Compound; Space group; Case; Theory; Reticle-induced offset in best focus between two pitches [nm]; Dense-line contrast of the mask [%]
Ga2GeTe; I-42d; gap: HSE06; Meep, on r²SCAN+rVV10 with the gap of HSE06; 11.9; 91.6